First-principles data

| crystal | space group | system | method | remark | result |
|---|---|---|---|---|---|
| bulk AlF3 | R-3c | etch reaction AlF3(s) + HI(g) → AlF2I(g) + HF(g) | rev-vdW-DF2//r2SCAN+rVV10 | only r2SCAN+rVV10 has a lab check's verdict | ΔE$_{rxn}$ per atom removed (overall reaction) 3.18 eV |
| Ti_W in W(100) (site depth 1.5 Å) | - | - | rev-vdW-DF2 | this method missed its lab check on pure metals | reaction energy ΔE for host + Ti(s) → Ti-substituted host + W(s) -0.49 eV; energy of the impurity at this site relative to the same kind of site 4.6 Å deep (negative means more stable here) -0.02 eV |